DFT results

the aqueous cleavage of the Si-C bond of Si(OH)F2-CH2SiH3 (a cluster model of SiC or SiCO) by two HF (3 further explicit waters, etchant at 1 mol/L, its parts already together, associative path) was studied in LC-ωPBE-D3(BJ)/SMD//B3LYP-D4 (remark: this method missed its lab check; B3LYP-D4 and ωB97M-V disagree, so the saddle may be misplaced), where its ΔG‡(25 °C, largest rise from reactants or any earlier minimum) equals 142.0 kJ mol⁻¹ and its log10 of the Eyring rate constant per bond (s⁻¹) at 25 °C and 1 M preassociated etchant equals -12.1.
Si(OH)₃-Si(OH)₃ as a silicon cluster model, Si-Si bond oxidized by HO₂⁻(aq) (explicit solvation by 3 extra waters, 1 molar etchant, oxidation in more than one elementary step) was studied in r2SCAN-D4/SMD//B3LYP-D4 (remark: this method missed its lab check), where its ΔG‡(25 °C, largest rise from reactants or any earlier minimum) equals 23.3 kJ mol⁻¹ and its log10 of the Eyring rate constant per bond (s⁻¹) at 25 °C and 1 M etchant equals 8.7.
Within r2SCAN-D4/SMD//B3LYP-D4, the Si–Ge bond-breaking reaction in the etching of SiGe by aqueous OH⁻ with N(CH₃)₄⁺, modeled by the SiH(GeH₃)₂-GeH₃ cluster (associative reaction path, 1 M etchant as a preformed complex, 3 added explicit waters) (remark: this method missed its lab check; ωB97M-V's barriers for Ge and SiGe are far above those from measured etch rates) is found to have a ΔG‡(25 °C, largest rise from reactants or any earlier minimum) of 51.6 kJ mol⁻¹ and a log10 of the Eyring rate constant per bond (s⁻¹) at 25 °C and 1 M preassociated etchant of 3.8.
the Ge–Ge bond-breaking reaction between water and Ge(OH)₃-GeH₃ (a cluster representing germanium) under aqueous conditions with H₃PO₄ as the assisting species (3 additional explicit water molecules, 1 M etchant, associative mechanism) was studied in r2SCAN-D4/SMD//B3LYP-D4 (remark: this method missed its lab check; ωB97M-V's barriers for Ge and SiGe are far above those from measured etch rates), where its ΔG‡(25 °C, largest rise from reactants or any earlier minimum) equals 149.8 kJ mol⁻¹ and its log10 of the Eyring rate constant per bond (s⁻¹) at 25 °C and 1 M etchant equals -13.4.
the aqueous cleavage of the Si-C bond of SiF3-CH2SiH3 (a cluster model of SiC or SiCO) by H3PO4 (3 further explicit waters, etchant at 1 mol/L, an alternative to the lowest path found, associative path) was studied in r2SCAN-D4/SMD//B3LYP-D4 (remark: this method missed its lab check), where its ΔG‡(25 °C, largest rise from reactants or any earlier minimum) equals 138.1 kJ mol⁻¹.
Within PBE0-D3(BJ)/SMD//B3LYP-D4, the aqueous hydrolysis of the silicon model compound SiH(SiH₃)₂-SiH₃ at the Si-Si bond (no added explicit water, 1 mol L⁻¹ etchant, direct reaction path bypassing any adduct) (remark: this method missed its lab check) is found to have a ΔG‡(25 °C, largest rise from reactants or any earlier minimum) of 180.5 kJ mol⁻¹ and a base-10 logarithm of the per-bond Eyring rate (s⁻¹) in neat water at 25 °C of -18.8.
the Ge–Ge bond-breaking reaction between water and GeH(GeH₃)(OH)-GeH₃ (a cluster representing germanium) under aqueous conditions with H₃PO₄ as the assisting species (adduct-free direct alternative to the lowest reaction path identified, at 1 M etchant with 3 more explicit waters) was studied in ωB97M-V/C-PCM//B3LYP-D4 (remark: this method missed its lab check; the vibrations don't confirm a saddle; ωB97M-V's barriers for Ge and SiGe are far above those from measured etch rates), where its ΔG‡(25 °C, largest rise from reactants or any earlier minimum) equals 160.3 kJ mol⁻¹.
Within ωB97M-V/SMD//B3LYP-D4, the aqueous In(OH)₂(H₂O)-OIn(OH)₂(H₂O) + H₂O₂ reaction (In–O cleaved, etchant O–O bond preserved, In₂O₃ cluster model) (3 additional explicit water molecules, 1 M etchant, alternative to the lowest pathway found, incoming group binds to the metal first) (remark: this method missed its lab check; the metal has fewer neighbors than in many solids, so may react far more easily than its film; the metal may hold too few waters; ωB97M-V's barriers on metals are below measured ones; forms with a further bridge, which can be much lower, were left out) is found to have a ΔG‡(25 °C, largest rise from reactants or any earlier minimum) of 42.7 kJ mol⁻¹.
Within r2SCAN-D4/SMD//B3LYP-D4, the aqueous cleavage of the Mo-O bond of MoO2(OH)-OMoO2OH (a cluster model of MoO3) by H3PO4 (3 further explicit waters, etchant at 1 mol/L, a path on which the metal first binds the new group) (remark: this method missed its lab check; the metal has fewer neighbors than in many solids, so may react far more easily than its film; the metal may hold too few waters; ωB97M-V's barriers on metals are below measured ones; forms with a further bridge, which can be much lower, were left out) is found to have a ΔG‡(25 °C, largest rise from reactants or any earlier minimum) of 31.3 kJ mol⁻¹ and a log10 of the Eyring rate constant per bond (s⁻¹) at 25 °C and 1 M etchant of 7.3.
Within ωB97M-V/C-PCM//B3LYP-D4, the aqueous Hf(OH)₃-OHf(OH)₃ + H₃PO₄ reaction (Hf–O cleavage, HfO₂ cluster model) (4 additional explicit waters, etchant concentration 1 mol/L, via initial coordination of the entering group to the metal) (remark: this method missed its lab check; the metal has fewer neighbors than in many solids, so may react far more easily than its film; the metal may hold too few waters; ωB97M-V's barriers on metals are below measured ones; forms with a further bridge, which can be much lower, were left out) is found to have a ΔG‡(25 °C, largest rise from reactants or any earlier minimum) of 59.6 kJ mol⁻¹ and a log10 of the Eyring rate constant per bond (s⁻¹) at 25 °C and 1 M etchant of 2.4.
Within ωB97M-V/C-PCM//B3LYP-D4, the aqueous cleavage of the Ga-O bond of GaCl2(H2O)-OGa(OH)2(H2O) (a cluster model of Ga2O3) by H3PO4 (3 further explicit waters, etchant at 1 mol/L, a path on which the metal first binds the new group) (remark: this method missed its lab check; a structure keeps a stray imaginary mode; the metal has fewer neighbors than in many solids, so may react far more easily than its film; the metal may hold too few waters; ωB97M-V's barriers on metals are below measured ones; forms with a further bridge, which can be much lower, were left out) is found to have a ΔG‡(25 °C, largest rise from reactants or any earlier minimum) of 30.8 kJ mol⁻¹ and a log10 of the Eyring rate constant per bond (s⁻¹) at 25 °C and 1 M etchant of 7.4.
the aqueous cleavage of the Si-O bond of Si(OH)2F-OSi(OH)3 (a cluster model of SiO2) by HF (6 further explicit waters, etchant at 1 mol/L, associative path) was studied in r2SCAN-D4/SMD//B3LYP-D4 (remark: this method missed its lab check), where its ΔG‡(25 °C, largest rise from reactants or any earlier minimum) equals 29.2 kJ mol⁻¹ and its log10 of the Eyring rate constant per bond (s⁻¹) at 25 °C and 1 M etchant equals 7.7.
the cleavage of the Si–Ge bond by aqueous F⁻ in the SiH₂(GeH₃)-GeH₃ cluster model of SiGe (4 additional explicit water molecules, 1 M etchant, associative mechanism) was studied in r2SCAN-D4/SMD//B3LYP-D4 (remark: this method missed its lab check; ωB97M-V's barriers for Ge and SiGe are far above those from measured etch rates), where its ΔG‡(25 °C, largest rise from reactants or any earlier minimum) equals 74.1 kJ mol⁻¹ and its log10 of the Eyring rate constant per bond (s⁻¹) at 25 °C and 1 M etchant equals -0.2.
the aqueous cleavage of the Si-N bond of Si(OPO(OH)2)(OH)2-NHSiH3 (a cluster model of nitride in phosphoric acid) by OH⁻ with N(CH3)4⁺ (1 M pre-complexed etchant, +3 explicit H2O, associative route, alternative to the lowest route found) was studied in LC-ωPBE-D3(BJ)/SMD//B3LYP-D4 (remark: this method missed its lab check; ωB97M-V's Si-N barriers are far below those from measured etch rates), where its ΔG‡(25 °C, largest rise from reactants or any earlier minimum) equals 61.2 kJ mol⁻¹.
Within r2SCAN-D4/SMD//B3LYP-D4, the aqueous cleavage of the Si-Ge bond of SiH-Ge at a corner of a ten-atom cage cut from silicon and capped with H, as on a (111) face, with Si elsewhere (a cluster model of SiGe) by F⁻ (3 further explicit waters, etchant at 1 mol/L, associative path) (remark: this method missed its lab check; ωB97M-V's barriers for Ge and SiGe are far above those from measured etch rates) is found to have a ΔG‡(25 °C, largest rise from reactants or any earlier minimum) of 88.6 kJ mol⁻¹ and a log10 of the Eyring rate constant per bond (s⁻¹) at 25 °C and 1 M etchant of -2.7.
the aqueous HfF₃-OHf(OH)₃ + HF₂⁻ reaction (Hf–O cleavage, HfO₂ cluster model) (3 additional explicit water molecules, 1 M etchant, alternative to the lowest pathway found, incoming group binds to the metal first) was studied in ωB97M-V/SMD//B3LYP-D4 (remark: this method missed its lab check; the metal has fewer neighbors than in many solids, so may react far more easily than its film; the metal may hold too few waters; ωB97M-V's barriers on metals are below measured ones; forms with a further bridge, which can be much lower, were left out), where its ΔG‡(25 °C, largest rise from reactants or any earlier minimum) equals 56.4 kJ mol⁻¹.